| Compound | Symmetry | Method | Result |
|---|---|---|---|
| ordered Ta₁.₅Nb₁.₅Rh | Pmm2, #25 | r²SCAN | average volume of tantalum atoms by Bader partitioning 16.1 Å3; average volume of niobium atoms by Bader partitioning 15.2 Å3; average volume of rhodium atoms by Bader partitioning 21.0 Å3 |
| Sr2YCu2NiO7 | Ima2 | r2SCAN+U | average volume of strontium atoms by Bader partitioning 16.4 Å3; average volume of yttrium atoms by Bader partitioning 11.9 Å3; average volume of copper atoms by Bader partitioning 9.6 Å3; average volume of nickel atoms by Bader partitioning 10.6 Å3; average volume of oxygen atoms by Bader partitioning 13.3 Å3 |
| GaMo₄Se₈ | Imm2, #44 | r²SCAN | average volume of gallium atoms by Bader partitioning 14.7 Å3; average volume of molybdenum atoms by Bader partitioning 14.2 Å3; average volume of selenium atoms by Bader partitioning 24.7 Å3 |
| BaMg₂Sn₂ | P4/nmm, #129 | r²SCAN | average volume of barium atoms by Bader partitioning 30.1 Å3; average volume of magnesium atoms by Bader partitioning 8.5 Å3; average volume of tin atoms by Bader partitioning 49.6 Å3 |
| Tb₃ReB₇ | Cmcm, #63 | r²SCAN | average volume of terbium atoms by Bader partitioning 15.2 Å3; average volume of rhenium atoms by Bader partitioning 14.8 Å3; average volume of boron atoms by Bader partitioning 10.2 Å3 |
| Ag₂HgCl₆ | P2₁/c, #14 | r2SCAN+rVV10 | average volume of silver atoms by Bader partitioning 16.6 Å3; average volume of mercury atoms by Bader partitioning 20.5 Å3; average volume of chlorine atoms by Bader partitioning 27.6 Å3 |
| C₁₂H₁₄I₆N₂ | P1̄, #2 | r2SCAN+rVV10 | average volume of carbon atoms by Bader partitioning 10.0 Å3; average volume of hydrogen atoms by Bader partitioning 6.0 Å3; average volume of nitrogen atoms by Bader partitioning 11.4 Å3; average volume of iodine atoms by Bader partitioning 47.7 Å3 |
| BaCuMnS₃ | Cmcm, #63 | r²SCAN | average volume of barium atoms by Bader partitioning 25.1 Å3; average volume of copper atoms by Bader partitioning 11.9 Å3; average volume of manganese atoms by Bader partitioning 10.9 Å3; average volume of sulfur atoms by Bader partitioning 25.2 Å3 |